Computed values

formula & symmetry & case & method & remark & result \\
\hline
As2Sb2SeTe5 & Cm & neutral Te vacancy (site 3 of 5), 30-atom cell, from the pure elements & PBE+D3 & doubtful: it includes the strain energy of another functional's geometry & defect formation energy 1.52 eV \\
lithium chloride & Immm, #71 & Cd substitutional on Li (Cd_{Li}), biaxial ε∥ = +1.5% on (110), doping level 1/27 & DFT (PBEsol) & - & total magnetic moment per cell 1 Bohr magnetons; maximum site-projected spin moment 0.311 Bohr magnetons \\